Calculations on orthorhombic ClHoO3Te (Pnma, no. 62) with DFT (r2SCAN) yield a Cl 3p PDOS per atom integrated over occupied states of 5.6, a normalized first moment of the occupied Cl 3p projected density of states about the VBM of -1.27 eV, an O 2p PDOS per atom integrated over occupied states of 4.9 and a normalized first moment of the occupied O 2p projected density of states about the VBM of -2.09 eV.

With DFT (r2SCAN), we obtain for tetragonal AcOCl (actinium oxychloride) (P4/nmm, no. 129) an Ac 6d PDOS per atom integrated over occupied states of 1.1, a normalized first moment of the occupied Ac 6d projected density of states about the VBM of -1.76 eV, an Ac 5f PDOS per atom integrated over occupied states of 0.4, a normalized first moment of the occupied Ac 5f projected density of states about the VBM of -1.22 eV, an O 2p PDOS per atom integrated over occupied states of 4.7 and a normalized first moment of the occupied O 2p projected density of states about the VBM of -0.85 eV.

Calculations on rhombohedral IrNi2O6Tl (R3, no. 146) with r2SCAN+U yield an Ir 5d PDOS per atom integrated over occupied states of 6.4, an occupied Ir 5d band center relative to the Fermi level of -4.35 eV, an O 2p PDOS per atom integrated over occupied states of 5.0 and an occupied O 2p band center relative to the Fermi level of -4.15 eV.

Calculations on Ba2OsO5(OH) (Cm) with DFT (r2SCAN) yield a Ba 5p PDOS per atom integrated over occupied states of 5.9, a normalized first moment of the occupied Ba 5p projected density of states about the VBM of -11.91 eV, an Os 5d PDOS per atom integrated over occupied states of 4.8, a normalized first moment of the occupied Os 5d projected density of states about the VBM of -6.37 eV, an O 2p PDOS per atom integrated over occupied states of 4.9 and a normalized first moment of the occupied O 2p projected density of states about the VBM of -3.60 eV.